Calculated properties

HSE06, as a correction to r²SCAN predicts that ThHf$_2$O$_6$(311) surface (#60) (against: GaN) has a HSE06-calculated ionization energy (IE) of 7.84 eV and an electron affinity (EA) from the HSE06 hybrid functional of 1.28 eV.